r²SCAN run on InHgF3 (space group Pm-3m, No. 221) (remark: doubtful) finished: hole mass (harmonic mean over directions) = 0.837 m_e
r²SCAN+SOC run on ZrNbRuC (space group P-6m2) finished: volume = 15 Å³ per atom
MACE-MPA-0 (machine-learned potential) run on ZrWV4 (space group F-43m) finished: lowest optical phonon at the zone centre (negative if imaginary) = 113.8 cm⁻¹
HSE run on ordered HgS0.25Se0.75 (space group Pmmm, No. 47) finished: calculated band gap = 0.0 eV
PET-OMAD-S (machine-learned potential) run on Ir3SnPb2 (space group R32, No. 155) finished: volume = 20 Å³ per atom
r²SCAN+D3(BJ) run on GeS2 (space group P42/nmc), +1.2% shear strain between [100] and [001] finished: energy relative to the unstrained cell = 0.088 meV/atom, shear stress = 0.151 GPa
LDA run on Bi2GeO5 (space group Cmc2_1, No. 36) finished: calculated smallest direct gap = 2.429 eV; vs experiment: Bi2GeO5 (orthorhombic, Cmc21): optical gap 3.35 eV (powder, nanostructure, from absorption edge near 370 nm, nanosheet microflowers, UV-vis diffuse reflectance)
r²SCAN+D3(BJ)-ATM run on Ca2SiAl (space group Cmcm, No. 63) finished: volume = 23 Å³ per atom
PET-OMAD-S (machine-learned potential) run on Si6CSn2Ge3 (space group C2, No. 5) finished: volume = 20 Å³ per atom
rSCAN run on MgCu2S2 (space group P-3m1, No. 164) (remark: doubtful: it includes the strain energy of another functional's geometry) finished: formation energy = -0.8 eV per atom
GGA-PBEsol run on ordered Cd0.25Zn0.75S0.75Te0.25 (space group P3m1, No. 156), +1.5% [1-100] uniaxial strain (remark: doubtful: the gap is so narrow that the bands may be crossed or inverted) finished: calculated smallest direct gap = 0.127 eV
r²SCAN+D3(BJ) run on InS (space group C2/m) finished: density = 4.661 g/cm³, mean distance to the nearest neighbour = 2.533 Å, lattice constant a = 16.74 Å, lattice constant b = 3.854 Å, lattice constant c = 9.835 Å, β of the conventional cell = 98.29 °; vs experiment: InS (orthorhombic, Pnnm): density 5.2 g/cm³ (298 K)
GGA-PBEsol run on ordered Zr4Hf0.5Ti0.5Ga (space group I4/mmm, No. 139) finished: formation energy = -0.2 eV per atom
HSE run on Ge2Nb2O7 (space group C2/m, No. 12) finished: volume = 13 Å³ per atom
HSE run on MgCd2ZnSe4 (space group Pmm2) finished: calculated smallest direct gap = 2.134 eV
GGA-PBEsol run on Sr2OI2 (space group Ibam), +2% biaxial strain in the (100) plane finished: energy relative to the unstrained cell = 2.978 meV/atom, mean in-plane stress, positive in tension = 0.768 GPa